Calculated properties

1. IrBa2O5(001) surface [Pnma, #62]: r2SCAN+rVV10 ionization potential 3.41 eV
2. SrCaGe [Pnma], (100) surface: r2SCAN ionization potential 2.24 eV
3. Rb2Te [P63/mmc], (0001) surface: r2SCAN ionization potential 3.15 eV; vs experiment: Rb2Te (phase not stated): ionisation energy 3.7 eV (photoemission threshold)
4. cubic antiperovskite Ca3SbN(110) surface: r2SCAN+rVV10 ionization potential 2.00 eV
5. ordered CdSiSb1.5P0.5(101) surface [C2, #5]: r2SCAN ionization potential 4.98 eV
6. ZrV2O7 [Pa-3], (100) surface: r2SCAN+U ionization potential 8.79 eV
7. CuLi2Sb(110) surface [F-43m, #216]: r2SCAN+rVV10 ionization potential 3.37 eV
8. Ruddlesden-Popper dibarium stannate(001) surface: r2SCAN+rVV10 ionization potential 3.90 eV
9. HgCd4S5 [R3m], (11-20) surface: r2SCAN+rVV10 ionization potential 6.09 eV
10. SiPO5H(11-1) surface [P21/c, #14]: r2SCAN+rVV10 ionization potential 7.35 eV
11. ordered Ga0.75Al0.25P(102) surface [I-42m, #121]: r2SCAN ionization potential 5.67 eV
12. NpSmO4(01-12) surface [R-3m, #166]: r2SCAN (remark: 4f levels left out) ionization potential 5.02 eV
13. FeAsO3(001) surface [Pnma, #62]: r2SCAN+U ionization potential 5.99 eV
14. HfMgLi2O4(100) surface [I-4m2, #119]: r2SCAN ionization potential 5.54 eV
15. SnHgTl2Se4(110) surface [I-42m, #121]: r2SCAN ionization potential 4.70 eV
16. VMgO2(10-14) surface [R-3m, #166]: r2SCAN+U ionization potential 2.25 eV
17. beta-dialuminium titanium pentaoxide(011) surface: r2SCAN ionization potential 7.19 eV
18. CrCu6O8(110) surface [Fm-3m, #225]: r2SCAN ionization potential 5.21 eV
19. CuTaF6 [P42/mcm], (102) surface: r2SCAN+rVV10 ionization potential 5.53 eV
20. monoclinic lanthanum orthoborate(11-1) surface: r2SCAN ionization potential 6.07 eV
21. chalcopyrite zinc silicon diarsenide(110) surface: r2SCAN+rVV10 ionization potential 5.38 eV
22. ULiO3(11-20) surface [R3c, #161]: r2SCAN ionization potential 4.34 eV
23. copper(I) tetracyanoborate(110) surface [P-43m, #215]: r2SCAN ionization potential 7.28 eV
24. CdZnTeSe [R3m], (11-20) surface: r2SCAN+rVV10 ionization potential 5.67 eV